Simulation summary

- the reaction Ti(CH3)Cl3* + SiCl3* → Ti(CH3)Cl2* + SiCl4* on Si-terminated C49-TiSi2(021) (axes a < c < b): harmonic transition-state theory on rev-vdW-DF2 (remark: this method missed its lab check on barriers; the surface itself rearranges; the path may rise further; only an estimate, as no saddle converged; further bonds break past the saddle) log10 k_b (s⁻¹ per site, unit coverages) at 300 °C 10.4
- elementary step SiI3OH* + * → SiI3* + OH* on Si-terminated Mo5Si3(110): harmonic transition-state theory on rev-vdW-DF2 (remark: this method missed its lab check on barriers; the path may rise further; only an estimate, as no saddle converged) log10 k_b (s⁻¹ per site, unit coverages) at 300 °C 1.1, log10 of the reaction probability per gas-surface collision at 300 °C 0.0
- reaction Ru(hfac)2(CO)2* → Ru(hfac)(CO)2* + hfac* on Ru(0001), hfac: hexafluoroacetylacetonate: harmonic transition-state theory on RPBE//rev-vdW-DF2 (remark: the saddle is mainly another motion than the bond's breaking) log10 k_b (s⁻¹ per site, unit coverages) at 300 °C -0.8, log10 of the reaction probability per gas-surface collision at 300 °C -16.6
- reaction Cu(hfac)(vtms)* → Cu(CF3C(O)CC(CF3)O)(vtms)* + H* on Al/Cu-terminated θ-CuAl2(101), hfac: hexafluoroacetylacetonate, vtms: vinyltrimethylsilane, SiC5H12: harmonic transition-state theory on RPBE//rev-vdW-DF2 (remark: a bond is so stretched that an adsorbate may be little more than its pieces; a much lower path may exist) log10 k_b (s⁻¹ per site, unit coverages) at 300 °C 3.6
- the reaction Al(CH3)3* → Al(CH3)2* + CH3* on Al/Ir-terminated IrAl(110) precovered with 2.9 PF3 per nm², 1.02 nm² cell: harmonic transition-state theory on RPBE//rev-vdW-DF2 (remark: a bond is so stretched that an adsorbate may be little more than its pieces; no saddle, as the path falls straight to the products) log10 k_b (s⁻¹ per site, unit coverages) at 300 °C 3.2
- AlBr2(ads) → AlBr(ads) + Br(ads) on the W(110) surface: harmonic transition-state theory on rev-vdW-DF2 (remark: this method missed its lab check on barriers) log10 k_b (s⁻¹ per site, unit coverages) at 300 °C 9.3
- formation of CoCl* and Cl* from CoCl2* on the Al/Co-terminated CoAl(110) slab at an initial coverage of 17.6 Co* per nm², A = 0.91 nm²: harmonic transition-state theory on rev-vdW-DF2 (remark: this method missed its lab check on clean surfaces' barriers; an adsorbed state may be short-lived; the barrier may be too high, as the path starts above the reactants' lowest state) log10 k_b (s⁻¹ per site, unit coverages) at 300 °C 8.1
- the reaction SiH2Cl2* → SiHCl2* + H* on Ru/Si-terminated CsCl-type RuSi(110) precovered with 3.1 PF3 per nm², 0.97 nm² cell: harmonic transition-state theory on RPBE//rev-vdW-DF2 log10 k_b (s⁻¹ per site, unit coverages) at 300 °C 10.4, log10 γ (reaction probability per gas-phase collision with the surface, no blocking by the layer, 300 °C) -6.4